Computed values

1. MnTiO4 (1 1 -1) [P2_1/c, #14], on: anion: r2SCAN+U adsorption energy of H on an anion -2.67 eV
2. Sr3MoO6 (1 1 -1) [P2_1/c, #14], on: anion: r²SCAN adsorption energy of H on an anion -0.65 eV
3. K3WO5 (1 0 1) [P4/nmm, #129], on: anion: r2SCAN+U adsorption energy of H on an anion -2.69 eV
4. MnTi6SnO16 (1 0 0) [Cmm2, #35], on: anion: r2SCAN+U adsorption energy of H on an anion -2.87 eV
5. CrTi17O36 (0 0 1) [Cm, #8], on: anion: r2SCAN+U adsorption energy of H on an anion -1.65 eV
6. Mn2TiO6 [P42/mnm], (110) surface, on: anion: r2SCAN+U adsorption energy of H on an anion -2.64 eV
7. Ca7CuW8O32 (0 0 1) [P-4, #81], on: anion: r2SCAN+U+rVV10 adsorption energy of H on an anion -0.52 eV
8. LiSr6La2V3O16 (0 0 1) [P-1, #2], on: anion: r2SCAN+U adsorption energy of H on an anion -1.19 eV
9. Lu2CrO6 (0 0 1) [C2/c, #15], on: anion: r²SCAN adsorption energy of H on an anion -2.80 eV
10. Rb3MoO5 [I4/mcm], (100) surface, on: anion: r2SCAN+U adsorption energy of H on an anion -2.72 eV
11. Mn3Ge2O(PO4)6 (0001) [R-3, #148], on: anion: r2SCAN+U adsorption energy of H on an anion -3.28 eV
12. vanadium pentoxide (0 0 1) [P4/n, #85]: r2SCAN+rVV10 adsorption energy of H on an anion -0.47 eV
13. Cr8O21 (0 1 2) [P-1, #2]: r2SCAN+U adsorption energy of H on an anion -1.06 eV
14. TaVO5 [Pnma], (100) surface, on: anion: r2SCAN+U+rVV10 adsorption energy of H on an anion -0.29 eV